[r²SCAN] CuCrSe2 (copper chromium selenide) (space group R3m): average vibrational frequency of the copper atoms = 117 cm-1, average vibrational frequency of the chromium atoms = 211 cm-1, average vibrational frequency of the selenium atoms = 159 cm-1
[r²SCAN] wolframite-type ScNbO4: average vibrational frequency of the scandium atoms = 266 cm-1, average vibrational frequency of the niobium atoms = 251 cm-1, average vibrational frequency of the oxygen atoms = 440 cm-1
[r²SCAN] Ba2Cu2HfS5 (space group C2/m): average vibrational frequency of the barium atoms = 86 cm-1, average vibrational frequency of the copper atoms = 120 cm-1, average vibrational frequency of the hafnium atoms = 97 cm-1, average vibrational frequency of the sulfur atoms = 238 cm-1
[r2SCAN+U] sarcopside Fe3(PO4)2: average vibrational frequency of the iron atoms = 197 cm-1, average vibrational frequency of the phosphorus atoms = 635 cm-1, average vibrational frequency of the oxygen atoms = 508 cm-1
[r²SCAN] MgZn2WN4 (magnesium zinc tungsten nitride) (space group I-42m): average vibrational frequency of the magnesium atoms = 316 cm-1, average vibrational frequency of the zinc atoms = 174 cm-1, average vibrational frequency of the tungsten atoms = 200 cm-1, average vibrational frequency of the nitrogen atoms = 556 cm-1
[r2SCAN+U] CaNiP4O12 (space group C2/c): average vibrational frequency of the calcium atoms = 231 cm-1, average vibrational frequency of the nickel atoms = 212 cm-1, average vibrational frequency of the phosphorus atoms = 642 cm-1, average vibrational frequency of the oxygen atoms = 531 cm-1
[r²SCAN] scheelite-type LuVO4 (space group I41/a): average vibrational frequency of the lutetium atoms = 124 cm-1, average vibrational frequency of the vanadium atoms = 405 cm-1, average vibrational frequency of the oxygen atoms = 449 cm-1
[r2SCAN+rVV10] CaAl2Si2-type BaCd2As2 (space group P-3m1): average vibrational frequency of the barium atoms = 89 cm-1, average vibrational frequency of the cadmium atoms = 94 cm-1, average vibrational frequency of the arsenic atoms = 145 cm-1
[r2SCAN+rVV10] KGdTe2 (potassium gadolinium telluride) (space group R-3m): average vibrational frequency of the potassium atoms = 115 cm-1, average vibrational frequency of the gadolinium atoms = 94 cm-1, average vibrational frequency of the tellurium atoms = 94 cm-1
[r2SCAN+U] Sr4FeNbO8 (strontium iron niobium oxide) (space group Cmmm): average vibrational frequency of the strontium atoms = 131 cm-1, average vibrational frequency of the iron atoms = 260 cm-1, average vibrational frequency of the niobium atoms = 266 cm-1, average vibrational frequency of the oxygen atoms = 368 cm-1
[r2SCAN+U] Mg3Ni5O8 (magnesium nickel oxide) (space group R-3m): average vibrational frequency of the magnesium atoms = 342 cm-1, average vibrational frequency of the nickel atoms = 230 cm-1, average vibrational frequency of the oxygen atoms = 432 cm-1
[r2SCAN+rVV10] HgCdSe2 (mercury cadmium selenide) (space group P3m1): average vibrational frequency of the mercury atoms = 58 cm-1, average vibrational frequency of the cadmium atoms = 98 cm-1, average vibrational frequency of the selenium atoms = 146 cm-1
[r²SCAN] SrPd4O8 (space group R-3m): phonon band centre = 357 cm-1, TD derived from the average phonon frequency = 685 K, largest phonon band gap = 0 cm-1, zero-point vibrational energy (ZPVE) = 66.4 meV atom⁻¹, isochoric specific heat capacity (298 K) = 0.386 J g⁻¹ K⁻¹
[r²SCAN] Sr2Zn2O2TeSe (space group P3m1): average vibrational frequency of the strontium atoms = 126 cm-1, average vibrational frequency of the zinc atoms = 154 cm-1, average vibrational frequency of the oxygen atoms = 369 cm-1, average vibrational frequency of the tellurium atoms = 109 cm-1, average vibrational frequency of the selenium atoms = 134 cm-1
[r²SCAN] Sr2ZnO3 (strontium zinc oxide) (space group C2/c): average vibrational frequency of the strontium atoms = 140 cm-1, average vibrational frequency of the zinc atoms = 201 cm-1, average vibrational frequency of the oxygen atoms = 348 cm-1
[r2SCAN+rVV10] BaSrAuSb (barium strontium gold antimonide) (space group F-43m): average vibrational frequency of the barium atoms = 83 cm-1, average vibrational frequency of the strontium atoms = 90 cm-1, average vibrational frequency of the gold atoms = 36 cm-1, average vibrational frequency of the antimony atoms = 93 cm-1